When La₃CTe [Pnma, no. 62] is calculated with r²SCAN+rVV10, the fractional change in magnetic moment per fractional change in volume is 0.78 and the bulk modulus (K) is 53.7 GPa.

When Li₂UPd₅ [I4/mmm, no. 139] is calculated with DFT-r2SCAN, the density of states at the Fermi energy including spin-orbit interaction is 0.47 per eV per atom.

We ran r²SCAN+U on Ba₃YFe₂O₉ [P3̄m1, no. 164] and found that its elastic shear modulus is 73.8 GPa, its E-modulus is 186 GPa, its ν is 0.26, its density ρ is 6.21 g/cm3, its bulk modulus (K) is 129 GPa and its universal anisotropy index A^U is 0.16.

When Nb₆WFe [I4/mmm, no. 139] is calculated with DFT-r2SCAN, the principal EFG component V_zz at the W site is -19.4 ×10²¹ V/m², the EFG asymmetry (W) is 0.00, the principal EFG component V_zz at the Fe site is -1.50 ×10²¹ V/m² and the EFG asymmetry (Fe) is 0.00.